DFT results

[DFT-r2SCAN] Ba4SrH4(CN2)3 (P4/mbm), gap: HSE06, wavelength: 589, thickness: 500: calculated Kane parameter E_p for the transition across the lowest direct bandgap = 0.00 eV
[DFT-r2SCAN] Al3BaLiN4 (No. 84), gap: HSE06, wavelength: 589, thickness: 500: calculated Kane parameter E_p for the transition across the lowest direct bandgap = 0.13 eV